Computed values

At the transition-state theory on r2SCAN+rVV10 (no better than guessing on published processes) level, the initial uptake of dicarbonyl(methylcyclopentadienyl)(nitrosyl)molybdenum with no inhibitor on Cu2O(100) with 5.6 bridging OH per nm² (a model of copper's native oxide) versus amorphous SiO2 with 4.1 OH per nm² (precursor at 10 Pa) (remark: this method missed its lab check on sticking probabilities; first steps on ideal surfaces, not a film's selectivity; one patch of a glass that a learned potential made; the slab has a lower form; this approach missed its lab check on selectivity) shows a log10(rate on oxidised Cu / rate on SiO2) at 150 °C of 5.3, a log10(rate on oxidised Cu / rate on SiO2) at 250 °C of 4.2 and a log10(rate on oxidised Cu / rate on SiO2) at 350 °C of 3.4.